* Li2AuGa (F-43m): RPBE (remark: not checked against measurements) total Fermi surface area, summed over both spins 32.3 Å⁻², Fermi velocity averaged over the Fermi surface 10.4 ×10⁵ m/s, g(EF), electronic density of states per atom at the Fermi level 0.313 states/(eV atom)
* dissociative ionization of gaseous PdS by electron impact to give Pd + S⁺ + 2 e⁻: r²SCAN-D4//ωB97X-D3(BJ) (remark: not checked against measurements) thermochemical onset at 0 K 13.70 eV
* loss of hydrogen to the surface, cyclo[CH2CH2CH2CH2CHCH]* → cyclo[CH2CH2CH2CHCHCH]* + H*, on Ru/Si-terminated CsCl-type RuSi(110): harmonic transition-state theory on r²SCAN+rVV10//rev-vdW-DF2 (remark: the same calculation in rev-vdW-DF2 missed its lab check on barriers) decadic logarithm of the forward rate coefficient in s⁻¹ at 200 °C 4.4, decadic logarithm of the forward rate coefficient in s⁻¹ at 300 °C 5.8, decadic logarithm of the forward rate coefficient in s⁻¹ at 400 °C 6.8, lg(k_rev/s⁻¹) at 300 °C, site-normalised, unit coverages 8.1, log10 of the reactive sticking coefficient at 300 °C -2.7
* CN adlayer on the Si-terminated NbSi2(10-12) surface, slab cell with a surface area of 1.53 nm²: rev-vdW-DF2 Φ at 5.2 adsorbates per nm² 5.17 eV, mean net charge per adsorbate from Bader analysis, coverage 5.2 per nm² -1.87 e, Φ at 6.5 adsorbates per nm² 5.14 eV, mean net charge per adsorbate from Bader analysis, coverage 6.5 per nm² -1.77 e
* diamond cubic Si, Sb_{Si}–Cl_{i} center, overall spin moment 1 μB when the defect charge is +1, 0 μB when it is 0, metastable arrangement when it is +1: DFT-r2SCAN (remark: it has rearranged away from the named sites; one charge is never the lowest (negative U); the pair isn't bound at some charges; such values missed their lab check) relaxation energy in charge state +1, from the equilibrium geometry of charge state 0 0.14 eV, Huang–Rhys factor S for relaxation in charge state +1 from the geometry of charge state 0 13, effective phonon frequency ħΩ for charge state +1 in the +1/0 configuration coordinate diagram 11 meV, relaxation energy in charge state 0, from the equilibrium geometry of charge state +1 0.13 eV, Huang–Rhys factor S for relaxation in charge state 0 from the geometry of charge state +1 12, effective phonon frequency ħΩ for charge state 0 in the +1/0 configuration coordinate diagram 11 meV
* NiSi (Pnma), Ti migration by the vacancy mechanism, on Ni's site, paired with a vacancy of Ni, axes b < a < c: optB86b-vdW on r²SCAN geometries (remark: not checked against measurements) impurity–vacancy binding energy (positive if attractive) 0.21 eV
* BaAl2Si2 (Cmcm), r2SCAN structure, axes a < c < b: r²SCAN with spin–orbit coupling + Boltzmann transport with a constant mean free path (remark: not checked against measurements) [ρ(B) − ρ(0)]/ρ(0) (orbital, B ⊥ J, mean of three axes, Bλ = 100 T nm) 3.9 %, [ρ(B) − ρ(0)]/ρ(0) (orbital, B ⊥ J, mean of three axes, Bλ = 1000 T nm) 92 %, three-axis-averaged longitudinal orbital magnetoresistance at Bλ = 100 T·nm 1.2 %, three-axis-averaged longitudinal orbital magnetoresistance at Bλ = 1000 T·nm 12 %
* β-Si3N4 (P63/m), V_{N}, 3-fold Si-coordinated N site, mean distance 1.74 Å, total magnetic moment 1 μB for q = -2 and 0 μB for q = -3: DD-r²SCAN (remark: a lower electronic state was found; such values missed their lab check) vertical optical ionization energy, electron to the conduction band, initial charge state -3 1.92 eV, vertical emission energy for recombination of a valence band hole with the defect in charge state -3 5.03 eV
* TiN (Fm-3m), (301) facet, unreconstructed (100) vicinal: r²SCAN+rVV10 on rescaled PBEsol geometries (remark: not checked against measurements) E_surf 2.3 J m-2
* ring-opening reaction of cyclo[CH(O)CHCHCHCH]* to adsorbed CHCHCHCH(CH)O over Mo(111): harmonic transition-state theory on rev-vdW-DF2 (remark: this method missed its lab check on barriers) decadic logarithm of the forward rate coefficient in s⁻¹ at 200 °C 3.8, decadic logarithm of the forward rate coefficient in s⁻¹ at 300 °C 5.5, decadic logarithm of the forward rate coefficient in s⁻¹ at 400 °C 6.7, log10 kr (s⁻¹) for the reverse reaction at 300 °C 3.5
* CsCl-type LuHg (Pm-3m), r2SCAN structure: r²SCAN + Boltzmann transport with a constant mean free path (remark: this method missed its lab check) nH(295 K) from the magnitude of the mean Hall coefficient 6.15 ×10²² cm⁻³, μ_Hall/ℓ (T = 295 K, MFP ℓ in nm) 0.849 cm²/(V s)
* the third transition state in the aqueous cleavage of the Si-N bond of SiF3-NHSiH3 (a cluster model of silicon nitride) by OH⁻ with N(CH3)4⁺, 3 further explicit waters, etchant at 1 mol/L, its parts already together, associative path; at this point: H transfer: B3LYP-D4/C-PCM length of the Si–N bond to the leaving group 2.021 Å, imaginary frequency (absolute value) 536 cm-1
* pristine Ru(0001), reaction HfCl4 → HfCl3* + Cl* at a full inhibitor layer of N,N-dimethylaniline (bound by PhNMe2 → C8H10N* + ½ H2; 1.9 per nm²), less one molecule per cell,, in-plane cell area 1.57 nm²: r²SCAN+rVV10 (remark: not checked against measurements; from a constrained structure, not a true saddle) transition-state energy referenced to the reactants at infinite separation -3.25 eV, activation energy from the adsorbed state 0.06 eV, ΔETS, inhibited minus uninhibited surface, each at its best site -0.43 eV
* reduced-density amorphous InGaZnO4 (ρ = 4.75 g cm⁻³), O atom (bonded to 1 Ga and 3 Zn; 3.85 Å from the defect) at an O vacancy holding two H (charge +2; as one H on metal and a hydroxyl; the missing O was bonded to 2 In and 1 Ga; nearest metals Ga at 1.7 Å, In at 2.0 Å, In at 2.4 Å, Ga at 3.3 Å and Zn at 3.8 Å): HSE06 on r²SCAN geometries (remark: such values missed their lab check; a learned potential made the glass) electric quadrupole coupling constant C_Q of the O-17 nucleus -3.33 MHz
* thermal ALD of Al3Ti on Al-terminated Al3Ti(110) from Ti(CH3CH(CH3)O)4, then AlH3(N(CH3)3), doses: 10 Pa for 2 s then 100 Pa for 10 s, with 5 s purges: a mean-field microkinetic model on rev-vdW-DF2 (worse than guessing on published processes) (remark: this model missed its lab check; the model has no sink for the precursor's carbon, so any that stays limits growth; saturation is unsure, as dense layers rebuild the surface; the cycles deposit an excess of the co-reactant's metal, with solid Al2O3 favoured; the co-reactant alone keeps depositing its own metal) net GPC (Al, 100 °C) 610000 atoms/nm², net GPC (Ti, 100 °C) 0.0099 atoms/nm², net GPC (Al, 200 °C) 1.2e+07 atoms/nm², net GPC (Ti, 200 °C) 0.00 atoms/nm², net GPC (Al, 300 °C) 1.2e+07 atoms/nm², net GPC (Ti, 300 °C) 0.00 atoms/nm²
* SiMe3F adsorbed on bare Ir(111), intact molecule, surface coverage 0.98 nm^-2: r²SCAN+rVV10 deformation energy of the substrate 0.00 eV, adsorbate preparation energy 0.02 eV, interaction energy between the distorted adsorbate and distorted surface -0.59 eV, Ec^nl contribution to E_ads -0.41 eV
* Al3Sc (Pm-3m), I trapped at a vacancy of Sc: r²SCAN+rVV10 on rescaled r²SCAN geometries (remark: not checked against measurements; the small cell strains the interstitial, raising its energy) log₁₀ cv for 50% I trapping at 100 °C (cv in vacancies per host atom) -35.3, log₁₀ cv for 50% I trapping at 400 °C (cv in vacancies per host atom) -20.0, log₁₀ cv for 50% I trapping at 800 °C (cv in vacancies per host atom) -12.9
* a shorted capacitor of tetragonal (P4mm) KNbO3 (001) between Ag(001) electrodes, 16 cation planes thick, ending in NbO2 below and KO above, fcc Ag strained to fit the film, abrupt single-domain model, polarized toward the top interface, reached by spontaneous reversal from the opposite polarity, planes counted from the interface that the polarization points away from: r²SCAN+rVV10 (remark: not checked against measurements) layer-averaged cation Bader charge (cation layer 7) 2.83 e, layer-averaged cation Bader charge (cation layer 8) 0.83 e, layer-averaged cation Bader charge (cation layer 9) 2.83 e, layer-averaged cation Bader charge (cation layer 10) 0.83 e, layer-averaged cation Bader charge (cation layer 11) 2.83 e, layer-averaged cation Bader charge (cation layer 12) 0.83 e
* non-crystalline In-Zn oxide of metal composition In:Zn = 1:5, Zn atom (bonded to 4 O; 3.55 Å from the defect) at an O vacancy (charge 0; the missing O was bonded to 1 In and 4 Zn; nearest metals Zn at 1.7 Å, Zn at 1.7 Å, In at 2.3 Å, Zn at 2.3 Å and Zn at 2.4 Å): DFT-r2SCAN (remark: such values missed their lab check; a learned potential made the glass; it may ionize in a larger cell) nuclear quadrupole coupling constant C_Q of ⁶⁷Zn -11.0 MHz, EFG asymmetry parameter η 0.82
* gas-phase reaction AlBr2I → AlBrI + Br: a collision-limit estimate on CCSD(T)//PBE0-D3(BJ) with Lindemann falloff (remark: not checked against measurements) log10 of the upper limit to the rate constant in s⁻¹ at 300 °C in 100 Pa of N2 -23.0
* polar Pca2₁ phase of ZrO2 with 6.25 cat.% Gd and compensating vacancies on 1.56% of O sites, biaxially strained (-1%) (111) film, single Zr30Gd2O63 SQS, coherent polarization reversal through the tetragonal structure: DFT (LDA) (remark: not checked against measurements) polarization switching barrier 30.0 meV per formula unit, ΔE between final and initial polarization states, E_final − E_initial, with dopants kept on their original sites 18.3 meV per formula unit, Ps along c (ΔP/2) 46.7 μC/cm2
* Σ5 (310)[001] symmetric tilt grain boundary in C11b WSi2: RPBE (remark: not checked against measurements) excess energy of the grain boundary per unit area 1.318 J m-2
* gaseous AlMe(OMe)2, name: dimethoxo(methyl)aluminium: r²SCAN-D4//ωB97X-D3(BJ) (remark: not checked against measurements) vertical ionization potential 9.32 eV, adiabatic ionization potential 9.18 eV
* gas-phase dissociative electron attachment e⁻ + Si(iPr)Cl3 → SiCl3⁻ + iPr: PBE0-D3(BJ)//ωB97X-D3(BJ) (remark: not checked against measurements) thermochemical onset at 0 K 0.74 eV